A slab model of the (10-10) surface of Cu1 Sc1 Si1 (thickness t ≈ 11 Å (ordered-cell indices), Li substitution at the outermost Sc sites) was studied in r2SCAN+D3(BJ), where its density of states N(E) averaged over approximately EF ± 0.2 eV equals 0.446 states/eV per atom.

the Co1 Cr1 Fe1 Zn1 (110) surface (F-43m) (6.1-Å-thick slab) was studied in LDA, where its density of states N(E) averaged over approximately EF ± 0.2 eV equals 1.174 states/eV per atom, its spin polarization around the Fermi energy equals -3.16 % and its maximum atom-resolved spin moment equals 3.368 μ_B.

AgCuAl (P3m1) was studied in PBEsol, where its density of states N(E) averaged over approximately EF ± 0.2 eV equals 0.296 states/eV per atom, its Fermi-surface average of vF equals 9.294 10⁵ m/s, its arithmetic mean of the Voigt and Reuss shear moduli equals 38.76 GPa, its VRH-averaged elastic modulus E equals 105.0 GPa, its c11 equals 173.5 GPa and its c12 equals 99.39 GPa.

A slab model of the (11-20) surface of Li1 Pd1 (approx. thickness 10 Å, Cd instead of the outermost Li) was studied in PBE, where its density of states N(E) averaged over approximately EF ± 0.2 eV equals 0.331 states/eV per atom.

The (110) surface of LaAu2Sn (Fm-3m) (5.1 Å film) was studied in PBE, where its density of states N(E) averaged over approximately EF ± 0.2 eV equals 0.806 states/eV per atom.

the alpha-TiPd (110) surface (9.6-Å-thick slab) was studied in r2SCAN, where its density of states N(E) averaged over approximately EF ± 0.2 eV equals 1.086 states/eV per atom.

Within PBEsol, the (010) surface of HfFeSi (Pnma) (3.9 Å film) (remark: doubtful) is found to have a density of states N(E) averaged over approximately EF ± 0.2 eV of 1.069 states/eV per atom.

Within rVV10, a (101) film of CaCo2As2 (about 11 Å thick (on the ordered crystal's own axes), with Ge for the outermost As) is found to have a density of states N(E) averaged over approximately EF ± 0.2 eV of 0.841 states/eV per atom.

the Al2 Pt1 (100) surface (I4/mcm) (12.2-Å-thick slab) was studied in PBE, where its density of states N(E) averaged over approximately EF ± 0.2 eV equals 0.417 states/eV per atom.

Within r2SCAN, the (101) surface of ThCr2Si2-type BaRu2As2 (I4/mmm) (7.9 Å film) is found to have a density of states N(E) averaged over approximately EF ± 0.2 eV of 0.812 states/eV per atom.

Al1 Ni2 Y2 (Immm) was studied in WC, where its density of states N(E) averaged over approximately EF ± 0.2 eV equals 0.737 states/eV per atom.

The (001) surface of KVSe2 (C2/c) (10.4 Å film) was studied in optB88-vdW, where its density of states N(E) averaged over approximately EF ± 0.2 eV equals 0.752 states/eV per atom.

Within PBE, Al4 Ni3 (C2/m) is found to have a density of states N(E) averaged over approximately EF ± 0.2 eV of 0.504 states/eV per atom.

Within r2SCAN, the L10 NiCu (110) surface (13.8-Å-thick slab) (remark: doubtful) is found to have a density of states N(E) averaged over approximately EF ± 0.2 eV of 1.157 states/eV per atom.

Within PBE, FeB-type ZrSi is found to have a density of states N(E) averaged over approximately EF ± 0.2 eV of 0.257 states/eV per atom.

Within WC, K2NiF4-type Sr2CrO4 is found to have a density of states N(E) averaged over approximately EF ± 0.2 eV of 0.394 states/eV per atom, a spin polarization around the Fermi energy of 95.72 % and a maximum atom-resolved spin moment of 1.691 μ_B.

C1 Mo1 N2 Nb2 (P-6m2) was studied in rev-vdW-DF2, where its density of states N(E) averaged over approximately EF ± 0.2 eV equals 0.314 states/eV per atom.

the Ir1 O4 Ti1 (010) surface (P21/c) (4.8-Å-thick slab) was studied in PBE, where its density of states N(E) averaged over approximately EF ± 0.2 eV equals 0.688 states/eV per atom.

The (100) surface of monoclinic CoGe (C2/m) (5.7 Å film) was studied in r2SCAN, where its density of states N(E) averaged over approximately EF ± 0.2 eV equals 0.730 states/eV per atom.

Within PBEsol, the (010) surface of Pd5PtGe3 (Amm2) (5.8 Å film) is found to have a density of states N(E) averaged over approximately EF ± 0.2 eV of 0.322 states/eV per atom.

The (100) surface of LiZrSiP (P4/nmm) (5.3 Å film) was studied in LDA, where its density of states N(E) averaged over approximately EF ± 0.2 eV equals 0.716 states/eV per atom.

Within r2SCAN, rhombohedral Bi (R-3m) is found to have a density of states N(E) averaged over approximately EF ± 0.2 eV of 0.075 states/eV per atom.

TiNiCuZn (P4mm) was studied in r2SCAN+rVV10, where its density of states N(E) averaged over approximately EF ± 0.2 eV equals 0.631 states/eV per atom and its Fermi-surface average of vF equals 3.497 10⁵ m/s.

Within WC, the Ta (110) surface (Im-3m) (9.3-Å-thick slab) is found to have a density of states N(E) averaged over approximately EF ± 0.2 eV of 1.275 states/eV per atom.